Simulation summary

Crystal, Symmetry, System, Method, Remark, Result
amorphous Al₂O₃ surface with an OH density of 7.2 nm⁻², -, "reaction Mo(CO)6 → Mo(CO)5* + CO at a full inhibitor layer of HCOOH (bound by HCOOH + OH* → CHO2* + H2O; 4.5 per nm²), 1.11 nm² cell, gas at 10 Pa", transition-state theory on r2SCAN+rVV10, "not checked against measurements; from a constrained structure, not a true saddle; one patch of a glass that a learned potential made; the slab has a lower form; with estimated vibrations", "log10 of the net turnover frequency in s⁻¹ at 150 °C, neglecting competing reactions -22.0; log10 of the net turnover frequency in s⁻¹ at 250 °C, neglecting competing reactions -17.8; log10 of the net turnover frequency in s⁻¹ at 350 °C, neglecting competing reactions -14.9"
"P42/nmc Hf₀.₅Zr₀.₅O₂ containing 6.25 cation% La, 6.25 cation% Sc and compensating vacancies on 3.12% of O sites", -, "stress-free, one quasi-random Hf14Zr14La2Sc2O62 cell", HSE06 on r2SCAN+rVV10 geometries, the same calculation in r2SCAN+rVV10 missed its lab check; the polar phase is strongly distorted, energy relative to the polar o-phase (Pca2_1) 1.7 meV per formula unit
non-crystalline InGaZnO₄ formed by cooling at 270 kelvin per picosecond, -, "O atom (bonded to 1 In, 2 Ga and 1 Zn; 2.62 Å from the defect) at an O vacancy (charge 0; the missing O was bonded to 1 In, 1 Ga and 2 Zn; nearest metals Zn at 1.7 Å, Zn at 1.7 Å, Ga at 1.7 Å, In at 2.4 Å and In at 3.4 Å)", r2SCAN meta-GGA, not checked against measurements; a learned potential made the glass; includes a lasting rearrangement of the glass; with the core hole its sign may differ, initial-state O 1s binding energy relative to the average for oxygen in the defect-free film -0.14 eV; initial-state O 1s core-level shift (CLS) from the same atom's binding energy in the pristine structure -0.47 eV
a-InGaZnO (In:Ga:Zn = 5:1:6), -, "O atom (bonded to 4 Zn at 1.95 to 2.08 Å), defect-free, quenched sample 4", HSE06 on r2SCAN geometries, such values missed their lab check; a learned potential made the glass, nuclear quadrupole coupling constant C_Q of ¹⁷O -2.93 MHz
Al-terminated Al₃Ta(110) with an adsorbed F atom, -, -, rev-vdW-DF2, this method missed its lab check, adsorption energy (negative values indicate binding) -5.58 eV; reaction energy of formation from gaseous HF and gaseous H₂ -1.69 eV
hexagonal GaN, -, "nitrogen self-interstitial, charge +1, spin 1, about Cs symmetry, nucleus: Ga with 4 N at 1.92 to 1.95 Å, 4.56 Å from the atom with the most spin, mean of 2 alike", PBEsol on HSE06 geometries, the isotropic part lacks core polarization, isotropic hf interaction constant a of ⁶⁹Ga 8.97 MHz; anisotropic part (A∥ − a_iso)/2 of the ⁶⁹Ga hyperfine interaction 1.19 MHz
CaTiO₃ in its perovskite form, -, "(110) film clamped to the lattice of SrRuO3, space group Pna21, pseudocubic axes a ≤ b", DFT-LDA, not checked against measurements, a 3.769 angstrom; lattice parameter b 3.769 angstrom; c-axis lattice constant 3.864 angstrom; V/Z 54.83 Å^3; average M–X–M angle between connected octahedra 153.0 deg; maximum angular distortion of the unit cell from 90° 2.9 deg
the aqueous cleavage of the Si-O bond of Si(OH)2-O in the ring Si(OH)2O(Si(OH)2O)2 (a cluster model of strained SiO2) by water (helped by H3PO4), -, "3 further explicit waters, etchant at 1 mol/L, an alternative to the lowest path found, direct path with no adduct", r2SCAN-D4/SMD//B3LYP-D4, this method missed its lab check, Gibbs free energy of activation ΔG‡ at 25 °C for the greatest climb from the reactants or any previously reached minimum 74.8 kJ mol⁻¹
Si-terminated Mo₃Si(110) with an adsorbed I atom, -, -, RPBE//rev-vdW-DF2, the same calculation in rev-vdW-DF2 missed its lab check on binding energies, Gibbs free energy change on adsorption (harmonic) at 200 °C and 10 Pa -1.04 eV; Gibbs free energy change on adsorption (harmonic) at 300 °C and 10 Pa -0.84 eV; Gibbs free energy change on adsorption (harmonic) at 400 °C and 10 Pa -0.64 eV
HfC, Fm3̄m, slip by 1/2[11̄0] on the (110) plane, PBEsol on r2SCAN geometries, not checked against measurements, "unstable stacking-fault energy, relaxed only along the normal 2503 mJ/m²"
monoclinic HfO₂ (P21/c) with uncompensated O vacancies on 1.56% of O sites, -, "stress-free, Hf32O63 cell", r2SCAN+rVV10, not checked against measurements, BH 183 GPa; VRH shear modulus 103 GPa
"an As dangling bond (backed by one Al, one Ga and one In) near the interface of Al2O3 on As-terminated In0.5Ga0.5As(001)", -, "1.0 Å into the In0.5Ga0.5As from interface 2, the lower As-terminated (001) face of In0.5Ga0.5As against Al2O3, total charge 0, reaction: As• + NH3 → As-NH2 + H", r2SCAN + transition-state theory with a kT/h prefactor, "one path at one site in one model; the bonds that change differ from those named; the released atom ends up bonded, not free; not checked against measurements", base-10 logarithm of the zero-point-corrected forward rate in s⁻¹ at 125 °C 3.3; base-10 logarithm of the zero-point-corrected forward rate in s⁻¹ at 400 °C 7.5; log10 of the ZPE-corrected reverse rate constant in s⁻¹ at 125 °C -3.0; log10 of the ZPE-corrected reverse rate constant in s⁻¹ at 400 °C 3.7